Calculated properties

compound  space group  functional  result
GaHf5S8  C2/m, No. 12  r²SCAN  volume-normalized absorption cross section of a small nanosphere in water (400–700 nm) 16 μm²/μm³; volume-normalized absorption cross section of a small nanosphere in water (700–1350 nm) 12 μm²/μm³
Na2SrCeO4  P2/m, No. 10  r²SCAN  enthalpy of formation -2.7 eV atom⁻¹
Ca4PtAg3  Pm  r²SCAN  worst-axis resistivity scaling figure of merit ρ0 × λ 23.0 ×10⁻¹⁶ Ω m²
SrNi12Si6  R-3m, No. 166  r²SCAN  volume-normalized absorption cross section of a small nanosphere in water (400–700 nm) 21 μm²/μm³; volume-normalized absorption cross section of a small nanosphere in water (700–1350 nm) 6.2 μm²/μm³
Cs4Au2BiSb  Amm2, No. 38  r2SCAN+rVV10  shortest Au–Sb bond length 2.65 angstrom; shortest Au–Bi bond length 2.74 angstrom; shortest Cs–Au bond length 3.64 angstrom
In2HfI2Br4  C2/m, No. 12  r2SCAN+rVV10  electron occupation of the 5s subshell per indium atom 2.0; DOS-weighted average of E − E_VBM over occupied In 5s states -2.44 eV; electron occupation of the 5p subshell per indium atom 0.8; electron occupation of the 5d subshell per hafnium atom 2.5; electron occupation of the 5p subshell per iodine atom 5.2; DOS-weighted average of E − E_VBM over occupied I 5p states -1.69 eV
La3Au3Zn8  C2/m, No. 12  r²SCAN  average Bader charge of La 1.49 e; average Bader charge of Au -1.22 e; average Bader charge of Zn -0.10 e
Ce9YO20  P-1, No. 2  r²SCAN  orbital-resolved DOS at EF for Ce 5d (eV⁻¹ per Ce atom) 0.019; orbital-resolved DOS at EF for Ce 4f (eV⁻¹ per Ce atom) 0.16; orbital-resolved DOS at EF for Y 4d (eV⁻¹ per Y atom) 0.045; orbital-resolved DOS at EF for O 2p (eV⁻¹ per O atom) 0.68
La5S8  I-4, No. 82  r2SCAN+rVV10  avg. Bader vol. (La) 20.4 Å^3; avg. Bader vol. (S) 28.4 Å^3
La4CoCu  P21/m, No. 11  r²SCAN  plasma frequency 2.63 eV; root mean square (RMS) electron velocity on the Fermi surface 2.73 ×10⁵ m/s; product of electrical resistivity ρ and carrier mean free path λ 21.1 ×10⁻¹⁶ Ω m²; plasma frequency along the direction where it is lowest 2.32 eV; largest intraband plasma frequency 3.12 eV; resistivity–mean free path product along the best axis 15.3 ×10⁻¹⁶ Ω m²
MnSc3Se6  R-3, No. 148  r²SCAN  principal component of the electric field gradient at the scandium site 1.98 ×10²¹ V/m²; η of the EFG at Sc 0.71; modulus of the scandium nuclear quadrupole coupling e²Qq/h 10.5 MHz; highest ν_NQR(Sc) 2.13 MHz
SrCuVO4(OH)  P212121, No. 19  r2SCAN+U  modulus of the copper nuclear quadrupole coupling e²Qq/h 81.7 MHz; highest ν_NQR(Cu) 42.6 MHz; principal component of the electric field gradient at the vanadium site 3.08 ×10²¹ V/m²; η of the EFG at V 0.33; modulus of the vanadium nuclear quadrupole coupling e²Qq/h 3.87 MHz; highest ν_NQR(V) 0.819 MHz